Computed values

With rev-vdW-DF2, we obtain for Ca3Ag2Sn2As4 (calcium silver tin arsenide) (P-3m1) a DOS within ~0.4 eV of EF of 0.161 states/eV per atom.
Calculations on GdPd3B (gadolinium palladium boride) (Pm-3m) with PBEsol+SOC yield a magnetic moment per atom of 1.41 μB per atom.
Calculations on Ni4CoAl5 intermetallic (P4/mmm) with PET-OMat-S (machine-learned potential) yield a volume of 11.9 A^3/atom.
With MACE-MPA-0 (machine-learned potential), we obtain for BaAl2ZrO6 (barium aluminum zirconium oxide) (P2_1/c) ((001) biaxial strain, ε = -2.4%) an energy relative to the unstrained structure of 8.521 meV per atom and a direction-averaged in-plane stress σip (positive for tension) of -4.053 GPa.
Calculations on TiSHI (R3m) with r²SCAN+D3(BJ) yield a harmonic mean of the directional hole effective masses of 1.506 m₀ and a median optical transition energy of 3.617 eV.
Calculations on LaSH (P-6m2) with HSE (remark: doubtful: it includes the strain energy of another functional's geometry) yield a formation energy from the elements of -1.75 eV atom⁻¹.
Calculations on La5Ag4Cd intermetallic (P4/mmm) ((001) biaxial strain, ε = +2%) with r²SCAN yield a volume of 28.7 A^3/atom.
With HSE, we obtain for AuCu2GaTe4 (gold copper gallium telluride) (Amm2) a calculated VBM–CBM gap of 0.00 eV.
With HSE, we obtain for CdHgS2 (R3m) (-0.75% biaxial strain in the (10-10) plane) a calculated Eg (direct) of 1.071 eV, an energy relative to the unstrained structure of 0.751 meV per atom and a direction-averaged in-plane stress σip (positive for tension) of -0.619 GPa.
With PBEsol+DMFT, we obtain for Ni2Pt (P-3m1) (on the lattice of Ir2Pt) a largest long-lived d-shell local moment in the paramagnetic state of 0.643 μ_B, a largest instantaneous d-shell moment m_inst of 1.067 μ_B and a mass enhancement factor of 3.542.
Calculations on PbGeSi (P-3m1) ((0001) biaxial strain, ε = +1.2%) with PET-MAD-S 1.6 (machine-learned potential) yield a volume of 26.8 A^3/atom.
Calculations on ZrPb2 intermetallic (Fddd) with r²SCAN yield a volume of 27.5 A^3/atom.
With GGA-PBEsol, we obtain for neptunium monosulfide (Fm-3m) ((001) biaxial strain, ε∥ = +2.4%, ε⊥ = 0) an average nearest-neighbour interatomic distance of 2.698 Å, a smallest first-neighbour distance of sulfur of 2.698 Å and a maximum first-shell bond length around sulfur of 2.762 Å.
With r²SCAN, we obtain for Sr2Bi2S7 (strontium bismuth sulfide) (Imma) (remark: doubtful: two programs disagree under PBEsol) a unit-cell parameter a of 10.41 Å, a smallest first-neighbour distance of sulfur of 2.472 Å and a maximum first-shell bond length around sulfur of 3.156 Å.
With HSE, we obtain for BeSnPBi (Cc) (remark: without LO-TO splitting) a highest optical phonon frequency at Γ of 592 cm⁻¹.
Calculations on Fe5B2Ga (I4/mcm) with SevenNet-l3i5 (machine-learned potential) yield a volume of 10.4 A^3/atom.